Computed values

| Crystal | Space group | System | Theory | Remark | Result |
|---|---|---|---|---|---|
| Ca6PtO8 | Fm-3m | - | PET-OMat-S (machine-learned potential) | - | longitudinal speed of sound in a polycrystal 6.551 km/s; transverse speed of sound in a polycrystal 3.759 km/s; elastic Debye temperature 510.5 K |
| CdBaOPo | P63mc, no. 186 | +2.25% biaxial strain in the (10-10) plane | DD-RSH-CAM | doubtful: the k-mesh, or the interpolation on it, may be too coarse | calculated band gap 1.29 eV |
| InPt6Si | P4/mmm, no. 123 | - | GGA-PBEsol | - | elastic constant C33 336.4 GPa; elastic constant C44 87.53 GPa; Poisson's ratio (Hill average) 0.372; longitudinal speed of sound in a polycrystal 4.317 km/s; transverse speed of sound in a polycrystal 1.951 km/s; elastic Debye temperature 264.8 K |
| wurtzite BP | - | -1.2% uniaxial strain along [0001] | MACE-MPA-0 (machine-learned potential) | - | energy relative to the unstrained cell 1.848 meV/atom; uniaxial stress, positive in tension -4.207 GPa |
| CdMn3N | Pm-3m, no. 221 | - | HSE | not the ground state | lowest optical phonon at the zone centre (negative if imaginary) 139.1 cm⁻¹ |
| TeSe2 | P41212, no. 92 | - | r²SCAN | - | calculated smallest direct gap 1.117 eV |
| scheelite-type WBaO4 | - | - | AM05 | - | volume 16.9 Å³ per atom |
| Cs4Au2PBi | Amm2, no. 38 | - | rMS-RPBEl | - | hole mass (harmonic mean over directions) 1.096 m_e |
| BaMgOS | P63mc | - | HSE | - | calculated smallest direct gap 4.748 eV; hole mass (harmonic mean over directions) 2.962 m_e; shear modulus (Hill average) 25.63 GPa; Young's modulus (Hill average) 66.77 GPa; elastic constant C11 92.41 GPa; elastic constant C12 43.78 GPa |
| In2GaAl3Sb6 | P31m | - | r²SCAN | doubtful | static dielectric constant 13.3 |
| Cs3TeO4F | P-43m, no. 215 | +1.5% biaxial strain in the (111) plane | r²SCAN | without LO-TO splitting | highest zone-center phonon 791 cm⁻¹ |
| V2Hf2N3 | Imm2, no. 44 | - | MACE-MPA-0 (machine-learned potential) | without LO-TO splitting | highest zone-center phonon 632 cm⁻¹ |
| ordered Ba1.5Sr0.5SiS4 | C2, no. 5 | - | PET-OMat-S (machine-learned potential) | - | bulk modulus 30 GPa |
| Lu2Ni2GeSi | P-6m2 | on the lattice of La2Ni2GeSi | GGA-PBEsol | - | phonon-limited resistivity at 300 K 46.7 μΩ cm |
| Ga6AlAsSb6 | Imm2 | -1% uniaxial strain along [100] | GGA-PBEsol | - | volume 27.5 Å³ per atom |
| MoTaS3Te | P3m1, no. 156 | +2% biaxial strain in the (0001) plane | rVV10 | doubtful: two programs disagree under rVV10 | magnetic moment 0.10 μB per atom |